Crystal; Symmetry; Case; Method; H self-force constant along the softest principal axis [eV/Å²]; Intermediate principal value of the onsite force-constant tensor Φii of the hydrogen atom [eV/Å²]; on-site IFC of H (stiffest axis) [eV/Å²]
4H-silicon carbide; No. 186; hydrogen interstitial, polytype 4H, total charge Q = -1; DFT (PBEsol); 7.1; 7.1; 7.5